r2SCAN run on Ca6Sc15Th2HfO32 (Pm) finished: net moment = 0.00 μB per atom
r2SCAN run on tetragonal MoTi7N8 (P4/mmm, #123) finished: net moment = 0.00 μB per atom
r2SCAN run on orthorhombic Ni4Cu3NdO12 (Immm, #71) (remark: 4f moments left out) finished: net moment = 0.10 μB per atom
r²SCAN+rVV10 run on monoclinic PdH2S4 (C2/m, #12) finished: net moment = 0.00 μB per atom
PBEsol run on orthorhombic PdY2 (Pnma, #62) finished: net moment = 0.00 μB per atom
r²SCAN+rVV10 run on tetragonal Be3MgPo2Te2 (P-4m2, #115) finished: net moment = 0.00 μB per atom
r2SCAN run on cubic magnesium sulphide (MgS) (F-43m, #216) finished: net moment = 0.00 μB per atom
r2SCAN run on trigonal AgMgLaAs2 (P3m1, #156) finished: net moment = 0.00 μB per atom
r2SCAN run on triclinic Ti9AuCs2N12 (P-1, #2) finished: net moment = 0.00 μB per atom
r²SCAN+rVV10 run on Si3PH (P3m1) finished: net moment = 0.00 μB per atom
PBEsol run on rhombohedral Zr7Pb3C4H4 (R-3m, #166) finished: net moment = 0.00 μB per atom
r2SCAN run on orthorhombic Al14AuPt3Ti2 (Amm2, #38) finished: net moment = 0.00 μB per atom
PBEsol run on Sc4O (P63/mmc) finished: net moment = 0.00 μB per atom
r2SCAN run on rhombohedral InRh6Ru9MgLa3As48 (R-3, #148) finished: net moment = 0.00 μB per atom
r2SCAN run on W2CoIn (Cmcm) (remark: the magnetic order is undecided) finished: net moment = 0.00 μB per atom
r²SCAN0 run on rhombohedral Pt7MgSr6F42 (R-3, #148) finished: net moment = 0.00 μB per atom
r²SCAN+rVV10 run on rhombohedral RhHg7Mg8Te16 (R3m, #160) finished: net moment = 0.00 μB per atom
r2SCAN run on hexagonal indium orthoborate (InBO3) (P-62c, #190) finished: net moment = 0.00 μB per atom
r²SCAN+rVV10 run on corundum-type gallia finished: net moment = 0.00 μB per atom
r2SCAN run on cubic AlLiC (F-43m, #216) finished: net moment = 0.00 μB per atom
r2SCAN run on trigonal Th8C4O (P3m1, #156) finished: net moment = 0.00 μB per atom
r2SCAN run on NaTlCu12Al16Th2O48 (Fm-3) finished: net moment = 0.00 μB per atom
r2SCAN run on orthorhombic Mo2ThMnMg2Ba6O18 (Immm, #71) finished: net moment = 0.00 μB per atom
r2SCAN run on Ag2(BF4)F2 (Pmc21) (remark: the magnetic order is undecided) finished: net moment = 0.11 μB per atom
PBEsol run on InP (P42/mnm) finished: net moment = 0.00 μB per atom
HSE06 run on cubic WBe3N4 (P-43m, #215) finished: net moment = 0.00 μB per atom
r2SCAN run on ErPdSb (P63mc) (remark: 4f moments left out) finished: net moment = 0.00 μB per atom
r2SCAN run on trigonal Ti5CuBiSr5O18 (P3, #143) (remark: the magnetic order is undecided) finished: net moment = 0.07 μB per atom
r²SCAN+rVV10 run on PdSc2Te2 (P-3m1) finished: net moment = 0.00 μB per atom
r2SCAN run on Pb2ZnSeF4 (Imm2) finished: net moment = 0.00 μB per atom
r²SCAN+rVV10 run on Sr2(CN2)F2 (Cmce) finished: net moment = 0.00 μB per atom
r2SCAN run on MnCr2N3 (P6322) finished: net moment = 0.17 μB per atom